At the PBEsol level, tetragonal LaRhGa (P4/nmm) shows a bulk modulus of 72 GPa.
According to PBEsol, the (001) tetragonal Ba2HfS2Se2 surface (I4/mmm) (16.2-Å-thick slab) has an E_vac − E_VBM of 4.71 eV.
According to PBEsol, the (100) tetragonal Ni2CuAl surface (I-4m2) (3.6-Å-thick slab) has an electron work function of 4.55 eV.
At the r2SCAN level, Ta4Co3Ir3Al6 (Fmm2) shows a calculated energy band gap of 0.00 eV.
According to HSE06+D3(BJ), orthorhombic NbMo2ReS8 (Pmm2) has a density of electronic states g(E) within roughly 0.4 eV on either side of the Fermi level of 0.234 states/eV per atom.
According to r2SCAN, the (110) orthorhombic IrRh surface (Pmmn) (6.6-Å-thick slab) has an electron work function of 5.22 eV.
At the HSE06 level, monoclinic Na3Ag2AuC6 (C2/m) shows an E_f of 0.33 eV/atom.
According to LDA, Mn_Cu in tetragonal AgCu2PSe4 (I-42m) (1 in every 8 substituted) has a calculated E_LUMO − E_HOMO of 0.000 eV.
According to r2SCAN+D4, Si_In (site 5 of 5) in trigonal ordered In0.625Ga0.375Se (P3m1) (1 in every 15 substituted) (remark: doubtful: it includes the strain energy of another functional's geometry) has a substitution energy of 1.96 eV.
According to LDA, the (100) orthorhombic GaAl2PSb2 surface (Imm2) (10.5-Å-thick slab) has an E_vac − E_VBM of 5.22 eV.
According to LDA, W_Al in B2 nickel monoaluminide (Pm-3m) (1 in every 16 substituted) has a density of electronic states g(E) within roughly 0.4 eV on either side of the Fermi level of 0.522 states/eV per atom.
According to r2SCAN+rVV10, the (10-10) trigonal Ni3Au2CuSn6 surface (P-31m) (6.1-Å-thick slab) has a calculated energy band gap of 0.00 eV.